Computed values

Calculations on AgBS2 (I-42d) with r2SCAN yield a powder SHG coefficient of 13.6 pm/V, a d_max for E(2ω) ∥ E(ω) of 18.5 pm/V and a nonlinear optical Miller delta δM of 0.062 pm/V.